Simulation summary

HSE06 predicts that Al2Ga2P2NSb in Pmm2 has an elastic Debye temperature of 429.8 K.